Task: estimate the r²SCAN ΔSCF on r²SCAN+rVV10 geometries result for a C atom (bonded to 2 O and C) of intact adsorbed acetic acid on fluorinated wurtzite ZnO(10-10), with 11.9 F per nm² (coverage 0.75 per nm²) (remark: its lab check passed, but had no case like this; the surface is metastable, as it has a lower form; less sure, as electrons probably drifted into a level that the hole pulls down).
Answer: binding energy E<sub>b</sub> of the carbon 1s level with respect to the vacuum level of the surface without adsorbates (calibrated to one measured line) 295.50 eV

Q: What does r²SCAN ΔSCF on r²SCAN+rVV10 geometries give for a C atom (in C4HF6; bonded to 2 F and C) of reacted hexafluorobutadiene (turned into C4HF6 (with H from the slab, on Hf and O)) on hydroxylated monoclinic HfO<sub>2</sub>(001) surface (7.6 bridging OH/nm²) (surface coverage 0.95 nm⁻²) (remark: not checked against measurements; other products may be lower)?
A: The C 1s chemical shift in the initial-state approximation, referenced to carbon bonded to 2 F and one C in the free C<sub>4</sub>F<sub>6</sub> molecule is 0.22 eV.